First-principles data

Tl4CdHgTe4 (P2/m) was studied in DFT (PBEsol) (remark: doubtful), where its extinction coefficient at 589 nm equals 2.409.
Within HSE06 hybrid DFT, WHfAg2O6 (R3) is found to have an extinction coefficient at 589 nm of 0.000 and a refractive index at 193 nm of 2.109.
Within r2SCAN meta-GGA, Ga3NbTa4 (I4/mmm) (remark: doubtful: two programs disagree under PBEsol) is found to have an extinction coefficient at 589 nm of 3.270.
Within DFT (PBEsol), InB3AsSb3 (Amm2) (remark: doubtful) is found to have an extinction coefficient at 589 nm of 0.613.